Calculated properties

* V2AlC/SiGe(001) stack: r2SCAN with HSE06 band edges (remark: this method failed its lab check) φ_Bn 0.63 eV, φ_Bp 0.41 eV